{"formula": "reaction of the F⁻ anion with Ga(OH)F(H₂O)–OGa(OH)₂(H₂O) (model compound for Ga₂O₃) that cleaves the Ga–O linkage in water", "case": "3 further explicit waters, etchant at 1 mol/L, a path on which the metal first binds the new group", "xc": "ωB97M-V/SMD//B3LYP-D4", "remark": "this method missed its lab check; includes the metal's uptake of water; the metal may hold too few waters; forms with a further bridge, which can be much lower, were left out", "electronic energy of the reactant complex relative to the separated reactants [kJ/mol]": -89.4, "electronic energy of the first transition state relative to the separated reactants (Ga-F forms and H transfer) [kJ/mol]": -76.6, "electronic energy of the intermediate relative to the separated reactants (with the bond whole and a new group other than water on the metal) [kJ/mol]": -113.6, "electronic energy of the second transition state relative to the separated reactants (Ga-O breaks) [kJ/mol]": -86.2, "electronic energy of the product complex relative to the separated reactants [kJ/mol]": -99.2}
{"formula": "aqueous-phase hydrolysis of the Si-O linkage by H₃O⁺ in the Si(CH₃)₃-OSiH₃ cluster representing a low-κ organosilicate dielectric", "case": "3 further explicit waters, etchant at 1 mol/L, direct path with no adduct", "xc": "ωB97M-V/SMD//B3LYP-D4", "remark": "this method missed its lab check; probably too high, as the hydronium must stay beside the bond", "electronic energy of the reactant complex relative to the separated reactants [kJ/mol]": -27.1, "electronic energy of the transition state relative to the separated reactants (Si-O forms, Si-O breaks and 2 H transfers) [kJ/mol]": 39.5, "electronic energy of the product complex relative to the separated reactants [kJ/mol]": -16.0}